[GGA-PBEsol] BaAg4La in F-43m (remark: without LO-TO splitting): highest phonon wavenumber at q = 0 (without LO–TO splitting) = 156 cm^-1
[r²SCAN] ordered Ga0.8Al0.2P0.8As0.2 in Imm2, under biaxial strain of +1.6% in the (010) plane (remark: without LO-TO splitting): highest phonon wavenumber at q = 0 (without LO–TO splitting) = 447 cm^-1